{"formula": "Na3TaSe3S", "sg": "Cm", "xc": "PBEsol", "longitudinal speed of sound in a polycrystal [km/s]": 2.736, "transverse speed of sound in a polycrystal [km/s]": 1.091, "elastic Debye temperature [K]": 117.5}
{"formula": "rhombohedral ordered In0.5Ga0.5P0.75Sb0.25", "sg": "R3m", "xc": "r2SCAN", "volume [Å³ per atom]": 25.1}
{"formula": "rhombohedral CaHOF", "sg": "R3m", "xc": "r²SCAN+D4", "volume [Å³ per atom]": 13.6}
{"formula": "tetragonal RuRb2ClBr5", "sg": "I4mm", "xc": "r2SCAN", "largest spin moment on one atom [μB]": 1.472}